crystal  space group  theory  result
Sr4As2O  #139  PBEsol  electronic permittivity 8.07; lowest optical vibration at Γ 25 cm⁻¹; highest vibration at Γ, with the longitudinal shift 387 cm⁻¹; mean frequency of the polar vibrations 28 cm⁻¹
(100)-oriented Ag2GeSeS2 surface  #36  r²SCAN+rVV10  surface energy 0.31 J/m²
Hf6PtSb2  #189  r²SCAN  lowest plasma frequency of any direction 1.53 eV; highest plasma frequency of any direction 5.58 eV; plasma frequency along a 1.53 eV; plasma frequency along b 1.53 eV; plasma frequency along c 5.58 eV; root-mean-square Fermi velocity 4.47 10⁵ m/s
Zr2Ir  #140  PBEsol, harmonic  lowest optical phonon at Γ (negative if imaginary) by PBEsol 76 cm⁻¹; highest phonon at Γ without the LO shift by PBEsol 208 cm⁻¹; lowest phonon among the waves that double the cell (negative if imaginary) by PBEsol -36 cm⁻¹; most imaginary phonon (negative, or 0 if there is none) by PBEsol -36 cm⁻¹; top of the phonon spectrum by PBEsol 236 cm⁻¹
AgPt2Se4  #10  r²SCAN+rVV10  formation energy -0.35 eV per atom
BaMn2P2  #139  r²SCAN  density 4.82 g/cm³; energy above competing phases -225 meV/atom; cohesive energy 4.10 eV/atom
(10-10)-oriented Ti5GaSb3 surface  #193  r²SCAN  surface energy 1.18 J/m²
Pm4HgS2  #63  r²SCAN+rVV10  formation energy -1.54 eV per atom